DFT results

formula; symmetry; case; method; remark; result
Ir; Fm-3m; in tension along [211], other stresses relaxed; r2SCAN meta-GGA; past the first instability in r2SCAN; "volume change (at 7.5% tensile strain) 4.3 %; volume change (at 10% tensile strain) 5.7 %; volume change (at 12.5% tensile strain) 6.8 %; volume change (at 15% tensile strain) 7.8 %; volume change (at 17.5% tensile strain) 8.5 %"
rocksalt MgO; -; stress-free, space group Fm-3m; HSE06 on r2SCAN+rVV10 geometries; not checked against measurements; computed band gap 6.66 eV
Ti(N(CH3)2)2(NH2)Cl2 adsorbed on N/Ti-terminated TiN(100); -; -; rev-vdW-DF2; this method missed its lab check; formation energy (against Ti(s), CH4(g), NH3(g), HCl(g) and H2(g)) -4.02 eV
gas-phase dissociative electron attachment e⁻ + FeCpH → FeCp⁻ + H; -; -; B2GP-PLYP-D3(BJ)//ωB97X-D3(BJ); not checked against measurements; thermochemical threshold energy at 0 K 2.39 eV
SiF2I2* → SiF2I* + I* on the Si-terminated tetragonal WSi2(112) surface; -; -; harmonic transition-state theory on RPBE//rev-vdW-DF2; -; "log10 of the backward rate constant in s⁻¹ (300 °C, per site at unit coverages) -3.9; log10 of the reaction probability per collision from the gas (300 °C) -9.9"
H2O adsorbed on AlN(0001), with OH on three in four of the top Al atoms and H2O on the rest; -; coverage 1.00 per nm², intact; r2SCAN+rVV10; "not checked against measurements; the slab has an unscreened polarization field; the surface is metastable, as it has a lower form"; adsorption energy (negative if bound) -0.83 eV
p-OSG (SiCOH) with 2 CH3 per 3 Si (cell composition Si27C18O45H54); -; one CH4 molecule, at one cell's bottleneck, centred 2.71 Å from the nearest atom of the undisturbed glass, closest contact H to H 2.41 Å, at the transition state; r2SCAN+rVV10; "the glass is a bond-switching model; the gas only turns or shifts at the saddle; one of the path's saddles is unconfirmed, so the barrier may be too low; a lower path may be missing"; "harmonic wavenumber of the guest with the glass held still (7th highest mode) 1320 cm-1; harmonic wavenumber of the guest with the glass held still (8th highest mode) 1320 cm-1; harmonic wavenumber of the guest with the glass held still (9th highest mode) 1310 cm-1; harmonic wavenumber of the guest with the glass held still (10th highest mode) 210 cm-1; harmonic wavenumber of the guest with the glass held still (11th highest mode) 140 cm-1"
SiO2-on-GaN heterostructure with (1-100) substrate orientation; -; mean line of the regular Ga atoms inside the GaN in a stack; r2SCAN ΔSCF on HSE06 geometries; one small model of the interface; difference of the Ga 2p binding energy from that of gaseous GaCl3 (the solid's counted from the valence band maximum of GaN, and the gas's from the vacuum level) -10.53 eV